{"compound": "In₃Pd₂Ca₂", "space_group": "C2/m", "system": "(0 0 1) surface, 13.6 Å film", "method": "HSE06", "density of states N(E) averaged over approximately E_F ± 0.2 eV [states/eV per atom]": 0.517}
{"compound": "HgAg₂GeSSe₃", "space_group": "Cm", "system": "(0 1 0) surface, 4.1 Å film", "method": "r²SCAN", "surface formation energy [J m-2]": 0.38}
{"compound": "Au₄Pt", "space_group": "I4/m", "system": "neutral point defect Ptᵢ, 30-atom cell, Pt-rich", "method": "LDA", "remark": "doubtful: it includes the strain energy of another functional's geometry", "E_form [eV]": 2.99}
{"compound": "MoVSe4", "space_group": "P-3m1", "system": "In substituting for V, 1 in 6", "method": "r2SCAN+D3(BJ)", "density of states N(E) averaged over approximately E_F ± 0.4 eV [states/eV per atom]": 0.253, "electron spin polarization in an energy window around E_F [%]": 27.92, "total magnetic moment per cell [Bohr magnetons]": 4.604, "highest spin magnetic moment among all atomic sites [Bohr magnetons]": 1.119}
{"compound": "niobium gallium carbide MAX phase", "system": "point defect Li_Ga, 1 in 8", "method": "HSE06", "density of states N(E) averaged over approximately E_F ± 0.4 eV [states/eV per atom]": 0.325}
{"compound": "Bi₂Pt₇CaP₂", "space_group": "I4/mmm", "system": "point defect Cu_Pt (12-fold site), 1 in 14", "method": "mBEEF", "remark": "doubtful: it includes the strain energy of another functional's geometry", "energy of substitution [eV]": 0.68}
{"compound": "MgCa₂O₃", "space_group": "Immm", "system": "(0 1 0) surface, 11.6 Å film", "method": "MS-PBEl", "electron affinity [eV]": 0.93}
{"compound": "VNiGe", "space_group": "P21/m", "system": "(001) surface, 13.4 Å film", "method": "LDA", "WF [eV]": 4.53}
{"compound": "Sr₄SbTe₂Cl", "space_group": "I4/mmm", "method": "mBEEF", "hole conductivity effective mass (directional harmonic mean) [m_0]": 0.554}
{"compound": "InAgTi", "space_group": "P6₃/mmc", "system": "(11-20) surface, 7.0 Å film", "method": "r²SCAN", "mean nearest-neighbor separation [Å]": 2.837, "separation of the film's two opposite outermost atomic planes [Å]": 5.102, "shortest interatomic distance [Å]": 2.757}
{"compound": "NiAs-type SnPt", "space_group": "P6₃/mmc", "lab value": "a = 4.111, c = 5.446 Å (niggliite)", "method": "PBEsol", "cell parameter a [Å]": 4.122, "c-axis length [Å]": 5.443}
{"compound": "Ca6VO8", "space_group": "Fm-3m", "method": "r²SCAN", "electron spin polarization in an energy window around E_F [%]": 100, "highest spin magnetic moment among all atomic sites [Bohr magnetons]": 1.011}
{"compound": "Nb₂ZrN₃", "space_group": "R32", "system": "neutral point defect Zr_Nb (site 2 of 2), 48-atom cell", "method": "r2SCAN+D3(BJ)-ATM+SOC", "density of states N(E) averaged over approximately E_F ± 0.4 eV [states/eV per atom]": 0.328}
{"compound": "TaMoN2", "space_group": "P-6m2", "system": "(11-20) surface, 7.2 Å film", "method": "BEEF-vdW", "remark": "doubtful: it includes the strain energy of another functional's geometry", "surface formation energy [J m-2]": 2.58}
{"compound": "SeS", "space_group": "P212121", "system": "As substituting for S (site 2 of 2), 1 in 16", "method": "optB88-vdW", "remark": "doubtful: it includes the strain energy of another functional's geometry", "energy of substitution [eV]": 0.60}
{"compound": "Ag₃BrI₂", "space_group": "Imm2", "method": "r2SCAN+D4", "hole conductivity effective mass (directional harmonic mean) [m_0]": 0.550}
{"compound": "BeP2", "space_group": "P21/c", "method": "PBEsol", "atomic volume [A^3/atom]": 16.0}
{"compound": "Sc4ZrRh", "space_group": "C2/m", "system": "(110) surface, 9.4 Å film", "method": "PET-OMat-S (machine-learned potential)", "surface formation energy [J m-2]": 1.36}
{"compound": "Cd₆MgSeTe₆", "space_group": "R3m", "system": "point defect Sb_Se, 1 in 4", "method": "PBEsol", "total magnetic moment per cell [Bohr magnetons]": 0.994, "highest spin magnetic moment among all atomic sites [Bohr magnetons]": 0.220}
{"compound": "Al₂Ag₂La", "space_group": "I4/mmm", "system": "(1 0 0) surface, 9.0 Å film", "method": "PBEsol", "surface formation energy [J m-2]": 1.26}
{"compound": "Pt₆Mg₂B", "space_group": "Fm-3m", "system": "point defect Ca_Mg, 1 in 8", "method": "HISS", "density of states N(E) averaged over approximately E_F ± 0.4 eV [states/eV per atom]": 0.341}
{"compound": "CdCu₂Ca₅", "space_group": "I4/mcm", "system": "neutral point defect V_Cu, 32-atom cell, from the pure elements", "method": "LDA", "remark": "doubtful: it includes the strain energy of another functional's geometry", "E_form [eV]": 0.68}
{"compound": "ZnCa", "space_group": "Pm-3m", "system": "(1 1 0) surface, 10.2 Å film", "method": "SevenNet-0 (machine-learned potential)", "surface formation energy [J m-2]": 0.49}
{"compound": "UPt3", "space_group": "P63/mmc", "system": "(0001) surface, 5.0 Å film", "method": "LDA", "density of states N(E) averaged over approximately E_F ± 0.2 eV [states/eV per atom]": 2.031, "electron spin polarization in an energy window around E_F [%]": 80.78, "highest spin magnetic moment among all atomic sites [Bohr magnetons]": 1.413}